| Crystal | Symmetry | Functional | Result |
|---|---|---|---|
| KAc4F13 | I-4 | DFT-r2SCAN | mean Bader basin volume (K) 18.3 Å³; mean Bader basin volume (Ac) 20.1 Å³; mean Bader basin volume (F) 13.9 Å³ |
| NpIn2HgBr6 | R3, #146 | r2SCAN+U | mean Bader basin volume (Hg) 48.0 Å³; mean Bader basin volume (In) 32.3 Å³; mean Bader basin volume (Np) 19.6 Å³; mean Bader basin volume (Br) 41.2 Å³ |
| Mo2Sc | Fd-3m, #227 | DFT-r2SCAN | mean Bader basin volume (Sc) 11.4 Å³; mean Bader basin volume (Mo) 21.5 Å³ |
| CuNa2Rb3P2 | P63/mmc, #194 | r2SCAN+rVV10 | mean Bader basin volume (Rb) 30.0 Å³; mean Bader basin volume (Na) 12.8 Å³; mean Bader basin volume (Cu) 24.0 Å³; mean Bader basin volume (P) 47.4 Å³ |
| Pt2Hf2Sr | I4/mmm, #139 | DFT-r2SCAN | mean Bader basin volume (Sr) 19.2 Å³; mean Bader basin volume (Hf) 16.3 Å³; mean Bader basin volume (Pt) 32.5 Å³ |
| PtRhNi2Ge2 | P4mm, #99 | DFT-r2SCAN | mean Bader basin volume (Ni) 10.6 Å³; mean Bader basin volume (Rh) 16.0 Å³; mean Bader basin volume (Pt) 18.2 Å³; mean Bader basin volume (Ge) 12.0 Å³ |
| RhYCa3O6 | R-3c, #167 | DFT-r2SCAN | mean Bader basin volume (Ca) 11.7 Å³; mean Bader basin volume (Y) 12.6 Å³; mean Bader basin volume (Rh) 11.1 Å³; mean Bader basin volume (O) 13.5 Å³ |
| Zn4LaSr3 | P4/mmm, #123 | DFT-r2SCAN | mean Bader basin volume (Sr) 21.9 Å³; mean Bader basin volume (La) 26.4 Å³; mean Bader basin volume (Zn) 33.9 Å³ |